DFT results

Calculations on the etch step (*Si)2(*SiCl)Si• + HBr(g) → (*Si)2(*SiCl)SiBr + H(g) (the dangling bond taking Br from HBr) on Si(100)-(2×1), with one Cl on each dimer atom (1.18 nm² cell) with RPBE//r2SCAN+rVV10 (remark: r2SCAN+rVV10 missed its lab check on barriers; semilocal DFT tends to lower or remove radicals' barriers) yield an Ea from the adsorbed state of 0.77 eV, an ETS − E_separated reactants of 0.83 eV, a backward barrier from the adsorbed product state of 0.04 eV and an overall barrier including desorption (largest rise from any state to a later one) of 0.83 eV.
With HSE06-D3(BJ)//r2SCAN+rVV10, we obtain for the reaction Mg(C5H5)2(g) + NH2* → NH(MgC5H5)* + C5H6(g) (exchange with a surface group; the two bonds swap partners) at a surface Ga atom on otherwise H-covered GaN(0001) (H on three top atoms in four, a neighbouring Ga bears H, 1.05 nm² cell) (remark: not checked against measurements; the surface rearranged as it relaxed) an Ea (relative to an intermediate) of 2.09 eV, an ETS − E(separated reactants) of 0.16 eV and a reverse barrier from an intermediate of 1.39 eV.
Calculations on the reaction O-H* + Hf(MeCp)2Me(OMe) → O-Hf(MeCp)2(OMe)* + CH4 (Hf(MeCp)2Me(OMe) = methoxo(methyl)bis(methylcyclopentadienyl)hafnium) on native oxide of tungsten, modeled as amorphous WO3 with 4.1 OH per nm² (in-plane cell area 1.46 nm²) with rev-vdW-DF2//r2SCAN+rVV10 (remark: r2SCAN+rVV10 missed its lab check on barriers; an approximate top, which may be no true saddle; one patch of a glass that a learned potential made) yield an activation barrier relative to the adsorbed state of 0.49 eV and an energy of the transition state with respect to the separated reactants of -0.68 eV.
With ωB97M-V//r2SCAN+rVV10, we obtain for the reaction Cl* + BuSH → SBu* + HCl (BuSH = butanethiol) on surface-chlorinated (-111)-oriented monoclinic HfO2 carrying 2.3 terminally bound and 6.9 bridge-bonded Cl per nm² (in-plane cell area 1.31 nm²) (remark: r2SCAN+rVV10 missed its lab check on barriers; includes the strain of a crowded layer) an activation barrier relative to the adsorbed state of 1.91 eV and an energy of the transition state with respect to the separated reactants of 1.31 eV.